Computed values

tetragonal Al4 Ni1 Si2 Y2 [#139] was studied in WC (remark: doubtful: it includes the strain energy of another functional's geometry), where its formation energy equals -0.66 eV per atom. trigonal C1 Mo2 N4 Ta3 [#156] was studied in DFT (r2SCAN), where its bulk modulus equals 357 GPa.